{"formula": "MgTe", "sg": "P-6m2", "case": "(21-31) surface", "xc": "DFT-r2SCAN", "remark": "perhaps lowered by a distortion", "γ_surf [J/m^2]": 0.14}
{"formula": "Li3AuCdAlAs3", "sg": "C2221", "case": "(011) surface", "xc": "DFT-r2SCAN", "γ_surf [J/m^2]": 0.53}
{"formula": "Cs4Ba3Bi(CO3)4SeF3", "sg": "Pmm2", "case": "(0 0 1)-oriented surface", "xc": "r2SCAN+rVV10", "remark": "may be polar", "γ_surf [J/m^2]": 0.46}
{"formula": "ZrCr2", "sg": "I41/amd", "case": "(3 1 0)-oriented surface", "xc": "DFT-r2SCAN", "γ_surf [J/m^2]": 2.07}
{"formula": "spinel MgRh2O4", "sg": "Fd-3m", "case": "(100) surface", "xc": "DFT-r2SCAN", "remark": "may be polar", "γ_surf [J/m^2]": 1.93}
{"formula": "Sc3AgN", "sg": "Pm-3m", "case": "(2 1 0)-oriented surface", "xc": "DFT-r2SCAN", "γ_surf [J/m^2]": 1.62}
{"formula": "Os2B", "sg": "P63/mmc", "case": "(10-10)-oriented surface", "xc": "DFT-r2SCAN", "γ_surf [J/m^2]": 3.23}
{"formula": "TaIrAl", "sg": "Cmcm", "case": "(1 0 0)-oriented surface", "xc": "DFT-r2SCAN", "γ_surf [J/m^2]": 2.29}
{"formula": "SnGeO4", "sg": "P2/c", "case": "(011) surface", "xc": "DFT-r2SCAN", "γ_surf [J/m^2]": 1.38}
{"formula": "ScInTeSe", "sg": "R3m", "case": "(11-20) surface", "xc": "DFT-r2SCAN", "γ_surf [J/m^2]": 0.46}
{"formula": "Na4Eu(CN2)3", "sg": "Im-3m", "case": "(100) surface", "xc": "DFT-r2SCAN", "remark": "may be polar", "γ_surf [J/m^2]": 0.65}
{"formula": "V2Mn5Co2Al3", "sg": "Immm", "case": "(0 0 1)-oriented surface", "xc": "DFT-r2SCAN", "γ_surf [J/m^2]": 2.06}
{"formula": "Y2Mo4O15", "sg": "P21/c", "case": "(100) surface", "xc": "DFT-r2SCAN", "remark": "may be polar", "γ_surf [J/m^2]": 0.83}
{"formula": "Zr6S", "sg": "F222", "case": "(1 1 0)-oriented surface", "xc": "DFT-r2SCAN", "γ_surf [J/m^2]": 1.61}
{"formula": "Rb3As4OCl6F7", "sg": "P1", "case": "(1 1 1)-oriented surface", "xc": "DFT-r2SCAN", "γ_surf [J/m^2]": 0.08}
{"formula": "Cs6Ta5ReOCl2F32", "sg": "P1", "case": "(101) surface, another cut", "xc": "r2SCAN+rVV10", "γ_surf [J/m^2]": 0.16}
{"formula": "CaMn4O5", "sg": "I-4", "case": "(3 1 2)-oriented surface", "xc": "r2SCAN+U", "γ_surf [J/m^2]": 1.07}
{"formula": "Zr3BeB5", "sg": "P-6m2", "case": "(10-13)-oriented surface", "xc": "DFT-r2SCAN", "γ_surf [J/m^2]": 2.77}
{"formula": "MnCoP4", "sg": "P21212", "case": "(1 0 2)-oriented surface, nonmagnetic calculation", "xc": "DFT-r2SCAN", "γ_surf [J/m^2]": 1.59}
{"formula": "BaRu2Si2", "sg": "Fddd", "case": "(110) surface", "xc": "DFT-r2SCAN", "γ_surf [J/m^2]": 1.37}
{"formula": "Ga3AsS3", "sg": "P63mc", "case": "(10-12)-oriented surface", "xc": "r2SCAN+rVV10", "γ_surf [J/m^2]": 0.67}
{"formula": "ordered OsGe0.25Si0.75", "sg": "P4/mmm", "case": "(0 0 1)-oriented surface", "xc": "DFT-PBEsol", "γ_surf [J/m^2]": 1.49}
{"formula": "Tm3O4F", "sg": "C2/c", "case": "(1 1 1)-oriented surface", "xc": "DFT-r2SCAN", "γ_surf [J/m^2]": 0.90}
{"formula": "Hg9Al2Ge4F24", "sg": "P-3", "case": "(0001)-oriented surface", "xc": "r2SCAN+rVV10", "γ_surf [J/m^2]": 0.35}